Computed values

Within GAM, a (100)-oriented Mo4W2TaTi2 surface (#12) (19.1-Å-thick slab) (remark: doubtful: it includes the strain energy of another functional's geometry) is found to have a γ_surf of 3.67 J m⁻².